## tetragonal PdW<sub>8</sub> (I4/mmm, no. 139)
optB88-vdW results
remark: doubtful: it includes the strain energy of another functional's geometry
heat of formation: 0.2 eV/atom

## tetragonal CaHfPt<sub>2</sub>Ti (I-4m2, no. 119)
hybrid DFT (HSE06) results
heat of formation: -0.9 eV/atom

## monoclinic B<sub>2</sub>PbS<sub>2</sub>Se<sub>2</sub> (C2, no. 5)
PET-OMAD-S (machine-learned potential) results
heat of formation: -0.4 eV/atom

## hexagonal AgAuCs<sub>2</sub>Te<sub>2</sub> (P-6m2, no. 187)
optB88-vdW results
heat of formation: -0.7 eV/atom

## MgAg2SiS4 (I-42m)
DFT (LDA) results
heat of formation: -0.7 eV/atom

## InGaN2 (P2/m)
r2SCAN+D3(BJ)-ATM results
remark: doubtful: it includes the strain energy of another functional's geometry
heat of formation: 0.0 eV/atom

## rhombohedral ordered Sc<sub>0.5</sub>Ga<sub>0.5</sub>N (R3m, no. 160)
LAK results
remark: doubtful: it includes the strain energy of another functional's geometry
heat of formation: -1.2 eV/atom

## hexagonal AuSbSr (P-6m2, no. 187)
RPA@r2SCAN results
heat of formation: -0.9 eV/atom

## hexagonal Mg<sub>2</sub>O<sub>8</sub>W<sub>3</sub> (P6<sub>3</sub>mc, no. 186)
DFT (r2SCAN) results
remark: doubtful: the cells may differ in a second way, such as a distortion that only some of them made, so their differences needn't come from the stated change
heat of formation: -2.4 eV/atom

## Cu2GaScS4 (I-42m)
MACE-MPA-0 (machine-learned potential) results
heat of formation: -0.9 eV/atom

## RbSrSb (P4/nmm)
DFT (r2SCAN) results
heat of formation: -1.0 eV/atom

## tetragonal NiRuSc<sub>2</sub> (P4/mmm, no. 123)
AM05 results
heat of formation: -0.5 eV/atom